O₆PbSn₂Sr (P4/mmm) by SCAN => CBM effective mass 0.26 m_0
high tridymite (O₂Si) by mBJ => CBM effective mass 0.57 m_0 [measured: O2Si (amorphous): electron mass 0.5 m_e (film, tunnelling effective mass, thermally grown thin oxide, Fowler-Nordheim tunnelling)]
Al₆As₆GaP (R3m) by PBE => CBM effective mass 0.11 m_0
InGaS2 (R3m) by PBE+D3(BJ) => CBM effective mass 0.16 m_0
HfMoO₅ (Pmn2₁), +2.4% uniaxial strain along [010] by PBE => CBM effective mass 1.22 m_0
Cl₄F₂K₃Sc (I4/mmm) by r²SCAN => CBM effective mass 2.86 m_0
CsLaNb2O7 (P4/mmm) by r²SCAN => CBM effective mass 0.55 m_0
4H-SiC (P63mc), +1% biaxial strain in the (11-20) plane by GFN1-xTB (tight binding) => CBM effective mass 0.54 m_0 [measured: unstrained SiC (4H, P63mc): electron mass 0.4 m_e (per valley with 3 valleys, used for Richardson constant on (0001))]
ordered Mg₀.₂Zn₀.₈O (C2/m) by r2SCAN+D4 => CBM effective mass 0.25 m_0
O₅SnW (Pm), -3.6% uniaxial strain along [001], other dimensions held by PBEsol (remark: doubtful: the gap is so narrow that the bands may be inverted) => CBM effective mass 0.50 m_0
LuNaO₆Ti₂ (Amm2), at 2.5 GPa by AM05 (remark: doubtful: the k-points may have missed a band edge, or a crossing of bands) => CBM effective mass 1.71 m_0
BiO₁₀TaV₂ (P4) by PBE => CBM effective mass 1.16 m_0
Cd₄SSeTe₂ (Pm), at 1.5 GPa by RPBE => CBM effective mass 0.08 m_0
HfO₆Pb₂Zr (Fm-3m) by r²SCAN => CBM effective mass 0.29 m_0
rhombohedral perovskite AlBiO₃, -3% biaxial strain in the (0001) plane by r²SCAN => CBM effective mass 0.37 m_0
β-Ge₃N₄, +1.2% uniaxial strain along [1-100] by PBEsol => CBM effective mass 0.25 m_0
α-PbF2 (Pnma), +3.6% biaxial strain in the (001) plane, other dimensions held by GLLB-SC (remark: doubtful) => CBM effective mass 0.81 m_0
geikielite (MgTiO3) (R-3) by PBE (remark: doubtful) => CBM effective mass 3.57 m_0
LiYPCl (R3m), +0.75% biaxial strain in the (0001) plane by PBE+D3(BJ) => CBM effective mass 0.80 m_0
Mg₃O₉SnZr₂ (Cmmm), at 12 GPa by optB88-vdW => CBM effective mass 0.36 m_0
ordered Sn₁.₅Ge₁.₅N₄ (P-6) by PBE+D3(BJ) => CBM effective mass 0.18 m_0
RbZn2BO3H2 (R32), on the lattice of RbZn2BO3F2 by AM05 => CBM effective mass 0.64 m_0
AuCsO (Cmcm) by PBE+U+D3 => CBM effective mass 1.16 m_0
ordered Mg₀.₅Zn₀.₅O (Cm) by PBEsol => CBM effective mass 0.26 m_0